Calculated properties

[r²SCAN] Nb2Al3 in P4/m, on the lattice of Zr2Al3: D(E) averaged from about 0.2 eV below to about 0.2 eV above EF = 0.525 states/eV per atom
[mTASK] diindium pentatelluride(I) in Cc: computed bandgap = 1.4 eV
[TASK] nickel diarsenide in C2/c: hole effective mass (harmonic mean over directions) = 0.806 m_0
[LDA] Ga2Al2Te5Se in Cm (remark: doubtful: it includes the strain energy of another functional's geometry): formation energy from the elements = -0.4 eV/atom
[LDA] CdClI in P3m1: lowest optical phonon frequency at Γ (imaginary shown as negative) = 97.37 1/cm
[r²SCAN+D4] InGaO₃ II, applied [0001]–[11-20] shear of +0.75%: lowest optical phonon frequency at Γ (imaginary shown as negative) = 87.22 1/cm, average ε∞ = 4.072, isotropically averaged refractive index n(λ → ∞) = 2.018
[rev-vdW-DF2] Mo₆As₅P in P-62m: D(E) averaged from about 0.4 eV below to about 0.4 eV above EF = 0.470 states/eV per atom, E_mix (ref. MoP and MoAs, both P-6m2) = 6.290 meV per atom
[r²SCAN] Ta3WN4 in P-6m2: density = 15.32 g/cm³, mean distance to the closest neighbouring atom = 2.211 Å, unit-cell parameter a = 5.841 Å, c-axis length = 2.872 Å, average distance from Ta to its 6 nearest neighbors = 2.217 Å
[HSE06] HfNbPd in P4/nmm, keeping the HfNbAg lattice: D(E) averaged from about 0.2 eV below to about 0.2 eV above EF = 0.673 states/eV per atom
[r²SCAN] TiCu₂Ni₂ in I4/mmm, keeping the TiCu₂Al₂ lattice: lowest optical phonon frequency at Γ (imaginary shown as negative) = 116.7 1/cm
[PBEsol] Heusler LiPd₂Ge in Fm-3m: atomic volume = 13 Å3/atom
[MACE-MPA-0 (machine-learned potential)] MnMo3Co4 in I4/mmm: Debye temperature derived from elastic moduli = 417.7 K